Computed values

At the r²SCAN+U level, O3-sodium cobalt oxide (space group No. 166) shows a κ_lat along the lowest-conductivity axis (T = 300 K, r²SCAN) of 16.09 W/m-K, a ratio of the largest to the smallest principal lattice thermal conductivity at 300 K calculated with r2SCAN of 3.3, a mean relative phonon linewidth at 300 K (BTE, r2SCAN) of 0.8 %, a lattice contribution to the thermal conductivity at 300 K, maximized over direction (Boltzmann equation, r2SCAN functional) of 52.96 W/m-K, a Λ50 at 300 K (phonon BTE, r2SCAN) of 50.4 nm and an average LTC at 300 K excluding isotope scattering, from r2SCAN Boltzmann transport calculations of 40.70 W/m-K.